gaseous AlOBr, name: bromooxoaluminium by binary-encounter-Bethe (BEB) theory on Hartree-Fock orbitals with an ωB97M-V threshold (remark: not checked against measurements) → total electron-impact ionization cross section at 10 eV 0.00339 Å², total electron-impact ionization cross section at 12 eV 0.408 Å², total electron-impact ionization cross section at 15 eV 1.47 Å², total electron-impact ionization cross section at 20 eV 3.54 Å², total electron-impact ionization cross section at 30 eV 6.06 Å², total electron-impact ionization cross section at 50 eV 7.97 Å²
gaseous CH2SiMe3, name: trimethylsilylmethyl radical by binary-encounter-Bethe (BEB) theory on Hartree-Fock orbitals with an ωB97M-V threshold (remark: not checked against measurements) → total electron-impact ionization cross section at 10 eV 0.132 Å², total electron-impact ionization cross section at 12 eV 0.386 Å², total electron-impact ionization cross section at 15 eV 1.56 Å², total electron-impact ionization cross section at 20 eV 5.05 Å², total electron-impact ionization cross section at 30 eV 9.97 Å², total electron-impact ionization cross section at 50 eV 13.9 Å²
gaseous Pd(PF3), name: (trifluorophosphine)palladium by binary-encounter-Bethe (BEB) theory on Hartree-Fock orbitals with an ωB97M-V threshold (remark: not checked against measurements; Hartree-Fock's electronic state may differ from DFT's) → total electron-impact ionization cross section at 10 eV 0.144 Å², total electron-impact ionization cross section at 12 eV 0.594 Å², total electron-impact ionization cross section at 15 eV 1.61 Å², total electron-impact ionization cross section at 20 eV 3.26 Å², total electron-impact ionization cross section at 30 eV 6.37 Å², total electron-impact ionization cross section at 50 eV 9.46 Å²
gaseous FeBr2(CO)2, name: dibromodicarbonyliron by binary-encounter-Bethe (BEB) theory on Hartree-Fock orbitals with an ωB97M-V threshold (remark: not checked against measurements; Hartree-Fock's electronic state may differ from DFT's) → total electron-impact ionization cross section at 10 eV 0.0729 Å², total electron-impact ionization cross section at 12 eV 0.852 Å², total electron-impact ionization cross section at 15 eV 3.11 Å², total electron-impact ionization cross section at 20 eV 6.18 Å², total electron-impact ionization cross section at 30 eV 10.8 Å², total electron-impact ionization cross section at 50 eV 14.6 Å²
gaseous In(SH)3, name: tris(sulfanyl)indium by binary-encounter-Bethe (BEB) theory on Hartree-Fock orbitals with an ωB97M-V threshold (remark: not checked against measurements) → total electron-impact ionization cross section at 10 eV 0.0560 Å², total electron-impact ionization cross section at 12 eV 1.11 Å², total electron-impact ionization cross section at 15 eV 3.39 Å², total electron-impact ionization cross section at 20 eV 7.25 Å², total electron-impact ionization cross section at 30 eV 11.7 Å², total electron-impact ionization cross section at 50 eV 15.0 Å²
gaseous IrI(CO)2, name: dicarbonyliodoiridium by binary-encounter-Bethe (BEB) theory on Hartree-Fock orbitals with an ωB97M-V threshold (remark: not checked against measurements; Hartree-Fock's electronic state may differ from DFT's) → total electron-impact ionization cross section at 10 eV 0.167 Å², total electron-impact ionization cross section at 12 eV 1.08 Å², total electron-impact ionization cross section at 15 eV 3.07 Å², total electron-impact ionization cross section at 20 eV 5.97 Å², total electron-impact ionization cross section at 30 eV 10.4 Å², total electron-impact ionization cross section at 50 eV 14.0 Å²
gaseous AsHI, name: hydridoiodoarsenic by binary-encounter-Bethe (BEB) theory on Hartree-Fock orbitals with an ωB97M-V threshold (remark: not checked against measurements) → total electron-impact ionization cross section at 10 eV 0.239 Å², total electron-impact ionization cross section at 12 eV 1.21 Å², total electron-impact ionization cross section at 15 eV 3.16 Å², total electron-impact ionization cross section at 20 eV 5.69 Å², total electron-impact ionization cross section at 30 eV 8.45 Å², total electron-impact ionization cross section at 50 eV 9.86 Å²
gaseous BiF2, name: bismuth difluoride by binary-encounter-Bethe (BEB) theory on Hartree-Fock orbitals with an ωB97M-V threshold (remark: not checked against measurements) → total electron-impact ionization cross section at 10 eV 0.146 Å², total electron-impact ionization cross section at 12 eV 0.393 Å², total electron-impact ionization cross section at 15 eV 0.738 Å², total electron-impact ionization cross section at 20 eV 1.70 Å², total electron-impact ionization cross section at 30 eV 3.44 Å², total electron-impact ionization cross section at 50 eV 5.03 Å²
gaseous ReO2, name: rhenium dioxide by binary-encounter-Bethe (BEB) theory on Hartree-Fock orbitals with an ωB97M-V threshold (remark: not checked against measurements; Hartree-Fock's electronic state may differ from DFT's) → total electron-impact ionization cross section at 10 eV 0.00316 Å², total electron-impact ionization cross section at 12 eV 0.153 Å², total electron-impact ionization cross section at 15 eV 0.583 Å², total electron-impact ionization cross section at 20 eV 1.94 Å², total electron-impact ionization cross section at 30 eV 4.08 Å², total electron-impact ionization cross section at 50 eV 6.01 Å²
gaseous Al(OSiH3), name: (siloxo)aluminium by binary-encounter-Bethe (BEB) theory on Hartree-Fock orbitals with an ωB97M-V threshold (remark: not checked against measurements) → total electron-impact ionization cross section at 10 eV 0.223 Å², total electron-impact ionization cross section at 12 eV 0.778 Å², total electron-impact ionization cross section at 15 eV 1.94 Å², total electron-impact ionization cross section at 20 eV 3.99 Å², total electron-impact ionization cross section at 30 eV 6.61 Å², total electron-impact ionization cross section at 50 eV 8.31 Å²
gaseous Se(iPr), name: isopropylselenium by binary-encounter-Bethe (BEB) theory on Hartree-Fock orbitals with an ωB97M-V threshold (remark: not checked against measurements) → total electron-impact ionization cross section at 10 eV 0.287 Å², total electron-impact ionization cross section at 12 eV 0.926 Å², total electron-impact ionization cross section at 15 eV 2.24 Å², total electron-impact ionization cross section at 20 eV 4.95 Å², total electron-impact ionization cross section at 30 eV 8.76 Å², total electron-impact ionization cross section at 50 eV 11.7 Å²
gaseous PF2, name: phosphorus difluoride by binary-encounter-Bethe (BEB) theory on Hartree-Fock orbitals with an ωB97M-V threshold (remark: not checked against measurements) → total electron-impact ionization cross section at 10 eV 0.0900 Å², total electron-impact ionization cross section at 12 eV 0.269 Å², total electron-impact ionization cross section at 15 eV 0.551 Å², total electron-impact ionization cross section at 20 eV 1.14 Å², total electron-impact ionization cross section at 30 eV 2.56 Å², total electron-impact ionization cross section at 50 eV 4.01 Å²